Calculated properties

At the r²SCAN on HSE06 geometries level, a pair made of a S-for-O substitution and a Zn-for-Ga substitution in monoclinic gallium sesquioxide (charge 0, spin 1/2, on the Ga site with 4 O at a mean 1.84 Å and the O site with 3 Ga at a mean 1.91 Å, about Cs symmetry, nucleus: Ga with 5 O at 1.94 to 2.12 Å and 1 S at 2.32 Å, 2.32 Å from the atom with the most spin, mean of 2 alike) (remark: this charge is never the stable one; the sign means little, as η is near 1) shows a quadrupole coupling eQVzz/h of ⁶⁹Ga of -10.2 MHz.

According to HSE06, interstitial Pt in wurtzite GaN in P63mc (charge +1, spin 1/2, about C1 symmetry, nucleus: Ga with 4 N at 1.90 to 1.95 Å, 3.6 Å from the atom with the most spin) has a quadrupole coupling eQVzz/h of ⁶⁹Ga of -9.11 MHz, a field-gradient asymmetry η of 0.36, a net spin on the atom (in its Voronoi cell) of 0.003 electrons, a net s spin on the atom (in its PAW sphere) of -0.002 electrons, a net p spin on the atom (in its PAW sphere) of -0.003 electrons and a net d spin on the atom (in its PAW sphere) of 0.005 electrons.